First-principles data

Pd (100) (Fm-3m)/ScPd3 (100) (Pm-3m), coincidence cell 4
functional: r2SCAN+rVV10
work of separation: 3.86 J/m²
shortest distance across the interface: 2.47 Å
interfacial contact potential: 1.02 eV

Tl (0001)/Al-terminated LiAlO2 (101) (γ-LiAlO2 structure)
functional: r2SCAN+rVV10
remark: this method failed a lab check: a work of adhesion's change between two substrates
work of separation: 0.610 J/m²
adhesion work (no more than twice the surface energy of the metal): 0.610 J/m²
wetting angle: 72.5 degrees

Mo3Te4 (10-11) (R-3)/Cu (110) (Fm-3m), coincidence cell 4
functional: r2SCAN+rVV10
work of separation: 1.52 J/m²
shortest distance across the interface: 2.39 Å
interfacial contact potential: 0.651 eV

P63/mmc Zr(10-10) on I-42d CuAlSe2(110), fit 4
functional: r2SCAN+rVV10
remark: this method failed a lab check: work of separation
work of separation: 2.36 J/m²

Ag (111) (Fm-3m)/Nd2O2S (0001) (P-3m1)
functional: r2SCAN+rVV10
remark: this method failed a lab check: work of separation
work of separation: 0.776 J/m²

V3Sn (100) (Pm-3n)/YSi2 (001) (I4_1/amd)
functional: r2SCAN+rVV10
work of separation: 3.09 J/m²
shortest distance across the interface: 2.37 Å
interfacial contact potential: -0.778 eV

Pnma ZrGe(110) on F-43m CdTe(110)
functional: r2SCAN+rVV10
remark: this method failed a lab check: work of separation
work of separation: 0.937 J/m²

CdSe (110) (F-43m)/HfO2 (110) (Pca2_1)
functional: r2SCAN+rVV10
work of separation: 0.830 J/m²
shortest distance across the interface: 2.15 Å
potential step due to the interface dipole: 1.02 eV

Fm-3m BaTe(100) on I-4 Cu2ZnSnS4(100)
functional: r2SCAN+rVV10
work of separation: 0.458 J/m²
shortest distance across the interface: 2.51 Å
potential step due to the interface dipole: -1.38 eV

P63/mmc SrIn2P2(0001) on R-3m GeSb2Te4(0001)
functional: r2SCAN+rVV10
work of separation: 0.982 J/m²
shortest distance across the interface: 3.29 Å
potential step due to the interface dipole: -0.0422 eV

Sc2O2S (0001) (P6_3/mmc)/InP (100) (F-43m)
functional: r2SCAN+rVV10
work of separation: 0.441 J/m²
shortest distance across the interface: 2.30 Å
potential step due to the interface dipole: -0.563 eV

AlB2 (0001) (P6/mmm)/Zr3GeO8 (101) (I-42m), coincidence cell 2
functional: r2SCAN+rVV10
remark: this method failed a lab check: work of separation
work of separation: 1.53 J/m²

Pd (100) (Fm-3m)/BaO2 (001) (I4/mmm)
functional: r2SCAN+rVV10
remark: this method failed a lab check: work of separation
work of separation: 0.867 J/m²

MgAg (100) (Pm-3m)/MgSiN2 (100) (Pna2_1)
functional: r2SCAN+rVV10
remark: this method failed a lab check: work of separation
work of separation: 1.54 J/m²

Rh(111) on Ga2O3(0001) (corundum structure)
functional: r2SCAN+rVV10
remark: this method failed a lab check: a work of adhesion's change between two substrates
work of separation: 1.57 J/m²
adhesion work (no more than twice the surface energy of the metal): 1.57 J/m²
wetting angle: 114 degrees

CoSi2 (110) (Fm-3m)/Ba3W2O9 (01-12) (R-3c)
functional: r2SCAN+rVV10
remark: this method failed a lab check: work of separation
work of separation: 0.764 J/m²